Computed values

F-covered W(110) at a coverage of 21.2 F atoms/nm², starting from the clean surface, surface area of 0.85 nm² per cell | RPBE//r²SCAN+rVV10 (remark: a rebuilt layer, which a real surface needn't reach; r2SCAN+rVV10 missed its lab check on level shifts) | surface work function 5.36 eV | ΔWF vs. unmodified surface 0.71 eV
adlayer of dmpd on Ru(10-15), 1.69 nm² cell, dmpd: 2,4-dimethylpentadienyl | rev-vdW-DF2 | Φ(θ = 2.4 nm⁻²) 3.68 eV | q_Bader per adsorbate (average, 2.4 nm⁻²) -0.45 e
OH adsorbed on Mo(111), in-plane cell area 1.2 nm² | rev-vdW-DF2 (remark: the surface itself rearranges; at best metastable in rev-vdW-DF2) | Φ(θ = 14.1 nm⁻²) 4.17 eV | q_Bader per adsorbate (average, 14.1 nm⁻²) -0.58 e
Cl-covered Cu(111) at a coverage of 1.5 Cl atoms/nm², starting from the clean surface, surface area of 0.66 nm² per cell | r²SCAN+rVV10 (remark: this method missed its lab check on level shifts) | surface work function 5.02 eV | ΔWF vs. unmodified surface 0.07 eV
an adlayer of SiF on Ni-terminated δ-Ni2Si(100) (axes b < a < c), 1.05 nm² cell | rev-vdW-DF2 | Φ(θ = 7.6 nm⁻²) 5.93 eV | q_Bader per adsorbate (average, 7.6 nm⁻²) 0.35 e | Φ(θ = 9.6 nm⁻²) 6.40 eV | q_Bader per adsorbate (average, 9.6 nm⁻²) 0.31 e | Φ(θ = 11.5 nm⁻²) 6.50 eV | q_Bader per adsorbate (average, 11.5 nm⁻²) 0.29 e
Si-terminated MnP-type RhSi(011) with an adlayer of CO (axes b < a < c), in-plane cell area 1.58 nm² | rev-vdW-DF2 | Φ(θ = 0.6 nm⁻²) 4.96 eV | q_Bader per adsorbate (average, 0.6 nm⁻²) -0.22 e | Φ(θ = 2.5 nm⁻²) 5.11 eV | q_Bader per adsorbate (average, 2.5 nm⁻²) -0.16 e | Φ(θ = 5.1 nm⁻²) 5.28 eV | q_Bader per adsorbate (average, 5.1 nm⁻²) -0.16 e
pseudomorphic Cu overlayer on Nb(110), 3 ML coverage | r²SCAN+rVV10 | workfunction 4.65 eV | shortest adlayer–Nb(substrate) interatomic distance, first adlayer 2.64 Å | q_Bader per atom (first layer) -0.30 e | magnitude of the topmost atomic layer's Hirshfeld magnetic moment per atom (spin only) 0.00 μB | d-band centre of the outermost atomic layer, referenced to the Fermi energy -2.09 eV
pseudomorphic Ta/TiN(111) with a clean, Ti-terminated substrate, 1-ML overlayer | r²SCAN+rVV10 (remark: the slab's magnetism may be an artefact) | workfunction 5.00 eV | shortest adlayer–Ti(substrate) interatomic distance, first adlayer 2.79 Å | q_Bader per atom (first layer) -0.46 e | magnitude of the topmost atomic layer's Hirshfeld magnetic moment per atom (spin only) 0.28 μB | d-band centre of the outermost atomic layer, referenced to the Fermi energy 1.19 eV
Br-covered Au(100) at a coverage of 0.7 Br atoms/nm², starting from the clean surface, surface area of 1.34 nm² per cell | rev-vdW-DF2//r²SCAN+rVV10 (remark: r2SCAN+rVV10 missed its lab check on level shifts) | surface work function 5.44 eV | ΔWF vs. unmodified surface 0.13 eV
adlayer of acac on Ru/Si-terminated CsCl-type RuSi(110), 1.7 nm² cell, acac: acetylacetonate | rev-vdW-DF2 (remark: the surface itself rearranges; a forced packing, past saturation) | Φ(θ = 4.7 nm⁻²) 4.57 eV | q_Bader per adsorbate (average, 4.7 nm⁻²) -1.07 e
pseudomorphic Ti overlayer on Ag(111), 1-ML overlayer | r²SCAN+rVV10 | workfunction 4.42 eV | shortest adlayer–Ag(substrate) interatomic distance, first adlayer 2.88 Å | q_Bader per atom (first layer) 0.37 e | magnitude of the topmost atomic layer's Hirshfeld magnetic moment per atom (spin only) 1.08 μB | d-band centre of the outermost atomic layer, referenced to the Fermi energy 1.05 eV
pseudomorphic Ni overlayer on Au(110), 2 ML coverage | r²SCAN+rVV10 (remark: two layers have merged into one denser, buckled layer) | workfunction 5.04 eV | shortest adlayer–Au(substrate) interatomic distance, first adlayer 2.70 Å | q_Bader per atom (first layer) 0.16 e | magnitude of the topmost atomic layer's Hirshfeld magnetic moment per atom (spin only) 0.91 μB | d-band centre of the outermost atomic layer, referenced to the Fermi energy -1.80 eV
cobalt aluminide (Pm-3m, no. 221), free-standing (111) slab, 3.02 nm thick,, 37-layer slab, Al-terminated on both sides | r²SCAN on rescaled PBEsol geometries (remark: this method missed its lab check on elements' work functions) | WF 4.73 eV
Cr adatom on free-standing graphene with a hexavacancy (one six-membered ring missing) whose 6 rim atoms are replaced by N, landing site, 66 atoms in the sheet supercell | r²SCAN+rVV10 | vacuum level on the atom's side minus Fermi level 3.98 eV
H-covered Ir(100) at a coverage of 20.4 H atoms/nm², starting from the clean surface, surface area of 1.18 nm² per cell | rev-vdW-DF2//r²SCAN+rVV10 (remark: r2SCAN+rVV10 missed its lab check on level shifts) | surface work function 5.23 eV | ΔWF vs. unmodified surface -0.58 eV
Si/CoSi2(110) adlayer system with atomic Si on the mixed Co/Si termination, in-plane cell area 1.21 nm² | rev-vdW-DF2 | Φ(θ = 0.8 nm⁻²) 5.11 eV | q_Bader per adsorbate (average, 0.8 nm⁻²) 0.28 e | Φ(θ = 12.4 nm⁻²) 4.61 eV | q_Bader per adsorbate (average, 12.4 nm⁻²) 0.05 e | Φ(θ = 14.8 nm⁻²) 4.40 eV | q_Bader per adsorbate (average, 14.8 nm⁻²) 0.04 e
pseudomorphic V on monolayer h-BN, 3 ML coverage | r²SCAN+rVV10 | workfunction 5.57 eV | shortest adlayer–N(substrate) interatomic distance, first adlayer 2.13 Å | q_Bader per atom (first layer) 0.31 e | magnitude of the topmost atomic layer's Hirshfeld magnetic moment per atom (spin only) 0.00 μB | d-band centre of the outermost atomic layer, referenced to the Fermi energy 0.73 eV
molybdenum disilicide (I4/mmm, no. 139), free-standing (110) slab, 1.81 nm thick,, thickness: 8 atomic layers, adsorbate: O (ordered, top side only), coverage: 5.6 atoms/nm² | PBEsol on rescaled r²SCAN geometries (remark: this method missed its lab check on elements' work functions) | (Φ_top + Φ_bottom)/2 4.47 eV
TiSi2 (Fddd), free-standing 1.07 nm thick (001) film, with a the shortest axis and c the longest, 5 atomic layers | PBEsol on rescaled r²SCAN geometries (remark: this method missed its lab check on elements' work functions) | WF 3.73 eV
adlayer of WCp on Si-terminated tetragonal WSi2(112), in-plane cell area 1.66 nm² | rev-vdW-DF2 | Φ(θ = 4.2 nm⁻²) 3.68 eV | q_Bader per adsorbate (average, 4.2 nm⁻²) 0.07 e
adlayer of dmap on Si-terminated NiSi2(111), 1.15 nm² cell, dmap: 1-dimethylamino-2-propoxide | rev-vdW-DF2 | Φ(θ = 3.5 nm⁻²) 3.38 eV | q_Bader per adsorbate (average, 3.5 nm⁻²) -0.83 e | Φ(θ = 4.3 nm⁻²) 3.29 eV | q_Bader per adsorbate (average, 4.3 nm⁻²) -0.83 e | Φ(θ = 5.2 nm⁻²) 3.55 eV | q_Bader per adsorbate (average, 5.2 nm⁻²) -0.81 e
atomic fluorine overlayer on the silicon-terminated (210) face of TiSi (unit cell with b < c < a), in-plane cell area 0.97 nm² | rev-vdW-DF2 (remark: the surface itself rearranges; lies above a mixture of thinner and denser layers in rev-vdW-DF2) | Φ(θ = 14.4 nm⁻²) 5.43 eV | q_Bader per adsorbate (average, 14.4 nm⁻²) -0.82 e
an adlayer of atomic C on Ni/Si-terminated NiSi(010) (axes b < a < c), 1.16 nm² cell | rev-vdW-DF2 | Φ(θ = 0.9 nm⁻²) 5.04 eV | q_Bader per adsorbate (average, 0.9 nm⁻²) -1.86 e | Φ(θ = 3.5 nm⁻²) 5.16 eV | q_Bader per adsorbate (average, 3.5 nm⁻²) -1.84 e | Φ(θ = 5.2 nm⁻²) 5.20 eV | q_Bader per adsorbate (average, 5.2 nm⁻²) -1.87 e
an adlayer of atomic Cl on Co/Si-terminated CoSi(100), 1.17 nm² cell | rev-vdW-DF2 (remark: the surface itself rearranges) | Φ(θ = 8.5 nm⁻²) 5.66 eV | q_Bader per adsorbate (average, 8.5 nm⁻²) -0.62 e | Φ(θ = 10.2 nm⁻²) 5.54 eV | q_Bader per adsorbate (average, 10.2 nm⁻²) -0.59 e | Φ(θ = 11.1 nm⁻²) 5.80 eV | q_Bader per adsorbate (average, 11.1 nm⁻²) -0.57 e
pseudomorphic Re overlayer on Ta(110), 1-ML overlayer | r²SCAN+rVV10 | workfunction 4.62 eV | shortest adlayer–Ta(substrate) interatomic distance, first adlayer 2.59 Å | q_Bader per atom (first layer) -0.53 e | magnitude of the topmost atomic layer's Hirshfeld magnetic moment per atom (spin only) 0.00 μB | d-band centre of the outermost atomic layer, referenced to the Fermi energy -0.51 eV
an adlayer of atomic C on Al/Ni-terminated NiAl(110), 0.94 nm² cell | rev-vdW-DF2 | Φ(θ = 1.1 nm⁻²) 4.87 eV | q_Bader per adsorbate (average, 1.1 nm⁻²) -1.85 e | Φ(θ = 4.3 nm⁻²) 4.91 eV | q_Bader per adsorbate (average, 4.3 nm⁻²) -1.74 e
CH3CH(CH2)CH3 on Al3Sc(111) with mixed Al/Sc termination, in-plane cell area 1.16 nm² | rev-vdW-DF2 (remark: the surface itself rearranges; a forced packing, past saturation) | Φ(θ = 6.0 nm⁻²) 3.55 eV | q_Bader per adsorbate (average, 6.0 nm⁻²) -0.74 e
an adlayer of CHC on Si-terminated Mo3Si(110), 1.35 nm² cell | rev-vdW-DF2 (remark: the surface itself rearranges) | Φ(θ = 11.8 nm⁻²) 3.38 eV | q_Bader per adsorbate (average, 11.8 nm⁻²) -1.61 e
pseudomorphic Pd overlayer on Ta(100), 3 ML coverage | r²SCAN+rVV10 | workfunction 4.45 eV | shortest adlayer–Ta(substrate) interatomic distance, first adlayer 2.68 Å | q_Bader per atom (first layer) -0.68 e | magnitude of the topmost atomic layer's Hirshfeld magnetic moment per atom (spin only) 0.00 μB | d-band centre of the outermost atomic layer, referenced to the Fermi energy -1.53 eV
RhAl (Pm-3m), free-standing 3.13 nm thick (100) film, 21 atomic layers, both faces Al-terminated | RPBE on rescaled r²SCAN geometries (remark: this method missed its lab check on elements' work functions) | WF 3.89 eV
platinum (Fm-3m, no. 225), free-standing (111) slab, 4.98 nm thick,, number of atomic layers N = 22 | r²SCAN on rescaled PBEsol geometries (remark: this method missed its lab check on elements' work functions) | WF 5.78 eV
atomic F adlayer on Al-terminated RuAl(100), in-plane cell area 1.07 nm² | rev-vdW-DF2 | Φ(θ = 0.9 nm⁻²) 3.94 eV | q_Bader per adsorbate (average, 0.9 nm⁻²) -0.92 e | Φ(θ = 5.6 nm⁻²) 5.38 eV | q_Bader per adsorbate (average, 5.6 nm⁻²) -0.93 e | Φ(θ = 9.3 nm⁻²) 6.53 eV | q_Bader per adsorbate (average, 9.3 nm⁻²) -0.90 e